DFT results

r2SCAN gives a neutral P vacancy in Ba3Sb2P (P-62m) (36-atom cell) an average outward movement of the atoms coordinating the defect site of 0.040 Å and a greatest distance moved by any host atom of 0.248 Å.
r2SCAN predicts that neutral antisite magnesium on the zinc sublattice (MgZn) (next to 1 Se and 3 Te) in monoclinic ordered Mg0.25Zn0.75Se0.25Te0.75 (Cm, no. 8) (32-atom cell) has an average outward movement of the atoms coordinating the defect site of 0.085 Å and a greatest distance moved by any host atom of 0.137 Å.
r2SCAN gives a neutral F vacancy in PdAg2F6 (P-31m) (27-atom cell) an average outward movement of the atoms coordinating the defect site of -0.056 Å and a greatest distance moved by any host atom of 0.139 Å.
r2SCAN predicts that a neutral germanium vacancy defect (VGe) in cubic CuGeRh2 (Fm-3m, no. 225) (32-atom cell) has an average outward movement of the atoms coordinating the defect site of 0.033 Å and a greatest distance moved by any host atom of 0.071 Å.
r2SCAN predicts that a neutral tin vacancy defect (VSn) in tetragonal Ag2CuSe4Sn (I-4, no. 82) (32-atom cell) has an average outward movement of the atoms coordinating the defect site of -0.210 Å and a greatest distance moved by any host atom of 0.271 Å.
r2SCAN gives a neutral palladium vacancy defect (VPd) (site 3 of 5) in tetragonal CuMnPd14 (P4/mmm, no. 123) (32-atom cell) an average outward movement of the atoms coordinating the defect site of -0.037 Å and a greatest distance moved by any host atom of 0.040 Å.
r2SCAN predicts that neutral antisite nickel on the aluminum sublattice (NiAl) (site 3 of 3) in tetragonal Al8NiSc2 (P4/mmm, no. 123) (44-atom cell) has an average outward movement of the atoms coordinating the defect site of -0.080 Å and a greatest distance moved by any host atom of 0.278 Å.
r2SCAN gives a neutral titanium vacancy defect (VTi) (site 4 of 4) in triclinic Se5Ti3 (P-1, no. 2) (32-atom cell) an average outward movement of the atoms coordinating the defect site of 0.021 Å and a greatest distance moved by any host atom of 0.171 Å.
r2SCAN predicts that a neutral zinc vacancy defect (VZn) (8-fold site) in monoclinic Ag5La3Zn6 (C2/m, no. 12) (28-atom cell) has an average outward movement of the atoms coordinating the defect site of 0.006 Å and a greatest distance moved by any host atom of 0.115 Å.
r2SCAN gives neutral antisite vanadium on the iridium sublattice (next to 11 Ir and 1 V) in tetragonal Ir8V (I4/mmm, no. 139) (27-atom cell) an average outward movement of the atoms coordinating the defect site of -0.030 Å and a greatest distance moved by any host atom of 0.077 Å.
r2SCAN+rVV10 predicts that a neutral tantalum vacancy defect (VTa) (site 3 of 3) in monoclinic S7SeTa3W (Cm, no. 8) (36-atom cell) has an average outward movement of the atoms coordinating the defect site of 0.010 Å and a greatest distance moved by any host atom of 0.071 Å.
r2SCAN gives a neutral gallium vacancy defect (VGa) (5-fold site) in orthorhombic AsGa3Pt4Sr2 (C222, no. 21) (30-atom cell) an average outward movement of the atoms coordinating the defect site of -0.036 Å and a greatest distance moved by any host atom of 0.376 Å.
r2SCAN predicts that neutral antisite nickel on the palladium sublattice (NiPd) in hexagonal AlHfNiPd (P-6m2, no. 187) (32-atom cell) has an average outward movement of the atoms coordinating the defect site of -0.051 Å and a greatest distance moved by any host atom of 0.074 Å.
r2SCAN gives a neutral arsenic vacancy defect (VAs) (site 4 of 5) in monoclinic As5B6Sb (Pm, no. 6) (48-atom cell) an average outward movement of the atoms coordinating the defect site of 0.169 Å and a greatest distance moved by any host atom of 0.215 Å.
r2SCAN predicts that a neutral cobalt vacancy defect (VCo) in tetragonal CoPRh (P4/nmm, no. 129) (24-atom cell) has an average outward movement of the atoms coordinating the defect site of -0.044 Å and a greatest distance moved by any host atom of 0.079 Å.
r2SCAN gives a neutral phosphorus vacancy defect (VP) in tetragonal As5Ga7P2 (I-4m2, no. 119) (28-atom cell) an average outward movement of the atoms coordinating the defect site of -0.106 Å and a greatest distance moved by any host atom of 0.933 Å.
HSE06 predicts that a neutral Zn-on-Cd antisite in CdZn2Se3 (I-4m2) (30-atom cell) has an average outward movement of the atoms coordinating the defect site of -0.143 Å and a greatest distance moved by any host atom of 0.143 Å.
HSE06 predicts that a neutral scandium vacancy defect (VSc) (site 1 of 2) in monoclinic ordered ScTa0.5Nb0.5O4 (C2, no. 5) (24-atom cell) has an average outward movement of the atoms coordinating the defect site of 0.169 Å and a greatest distance moved by any host atom of 0.462 Å.
r2SCAN gives a neutral francium vacancy defect (VFr) in tetragonal Fr4Se4Ti (I-42m, no. 121) (36-atom cell) an average outward movement of the atoms coordinating the defect site of 0.011 Å and a greatest distance moved by any host atom of 0.380 Å.
r2SCAN+D3(BJ) gives a neutral Te vacancy (6-fold site) in TeAs2 (P-3m1) (63-atom cell) an average outward movement of the atoms coordinating the defect site of 0.045 Å and a greatest distance moved by any host atom of 0.455 Å.
r2SCAN gives a neutral titanium vacancy defect (VTi) (site 3 of 4) in trigonal HfN6Ti4Zr (P3m1, no. 156) (48-atom cell) an average outward movement of the atoms coordinating the defect site of 0.095 Å and a greatest distance moved by any host atom of 0.098 Å.
PBEsol gives a neutral oxygen vacancy defect (VO) (site 10 of 10) in triclinic NbO5Se (P1, no. 1) (28-atom cell) an average outward movement of the atoms coordinating the defect site of -0.030 Å and a greatest distance moved by any host atom of 2.337 Å.
r2SCAN gives a neutral N vacancy (site 1 of 3) in WMo5N3 (P3m1) (36-atom cell) an average outward movement of the atoms coordinating the defect site of -0.086 Å and a greatest distance moved by any host atom of 0.092 Å.
r2SCAN gives neutral antisite silicon on the platinum sublattice (SiPt) in tetragonal Ni3PtSi4Zr2 (P-4m2, no. 115) (40-atom cell) an average outward movement of the atoms coordinating the defect site of 0.033 Å and a greatest distance moved by any host atom of 0.116 Å.
r2SCAN+rVV10 predicts that a neutral tellurium vacancy defect (VTe) (site 2 of 4) in triclinic ordered MoS0.25Se0.75Te (P1, no. 1) (24-atom cell) has an average outward movement of the atoms coordinating the defect site of -0.089 Å and a greatest distance moved by any host atom of 0.141 Å.
r2SCAN predicts that a neutral indium vacancy defect (VIn) in trigonal ordered In0.5Ga0.5F3 (P-31c, no. 163) (48-atom cell) has an average outward movement of the atoms coordinating the defect site of -0.192 Å and a greatest distance moved by any host atom of 0.413 Å.
r2SCAN gives a neutral In vacancy (next to 3 S) in In6Se3S2 (C2/m) (33-atom cell) an average outward movement of the atoms coordinating the defect site of 0.206 Å and a greatest distance moved by any host atom of 0.336 Å.
PBEsol predicts that a neutral Co vacancy in Ti3MoCo2Cu2 (P4mm) (32-atom cell) (remark: doubtful: the result may have an error that comes from the set-up or the analysis) has an average outward movement of the atoms coordinating the defect site of -0.017 Å.
r2SCAN gives a neutral zirconium vacancy defect (VZr) (site 1 of 2) in rhombohedral C5NbZr4 (R-3m, no. 166) (30-atom cell) an average outward movement of the atoms coordinating the defect site of 0.129 Å and a greatest distance moved by any host atom of 0.140 Å.
r2SCAN predicts that a neutral selenium vacancy defect (VSe) (next to 2 Hg and 2 Zn) in triclinic ordered Hg0.5Zn0.5Se0.5Te0.5 (P1, no. 1) (32-atom cell) has an average outward movement of the atoms coordinating the defect site of -0.110 Å and a greatest distance moved by any host atom of 0.930 Å.
r2SCAN predicts that a neutral Se vacancy in Pb4S3Se (P-1) (32-atom cell) has an average outward movement of the atoms coordinating the defect site of -0.103 Å and a greatest distance moved by any host atom of 0.135 Å.
r2SCAN gives a neutral strontium vacancy defect (VSr) (9-fold site) in orthorhombic Ge2SbSr5 (Fmmm, no. 69) (32-atom cell) an average outward movement of the atoms coordinating the defect site of -0.082 Å and a greatest distance moved by any host atom of 0.589 Å.